DFT results

formula, system, functional, remark, "core-level Mg 2p3/2 binding energy (from the vacuum level of the adsorbate-free surface, calibrated to one measured line) [eV]"
hydroxylated MgO(111) (13.1 bridging OH/nm²), "surface Mg atom (bonded to 5 O, and to O of the adsorbate; 1.1 Å below the adsorbate-free surface's top heavy atom; one of 3 alike) beside the adsorbed product of the step OH* + MeSO3H → O3SMe* + H2O, coverage 1.09 per nm²", HSE06 ΔSCF on r2SCAN+rVV10 geometries, "its lab check passed, but had no case like this; its calibration, in a metal, may not carry over; the product may have lower forms", 51.85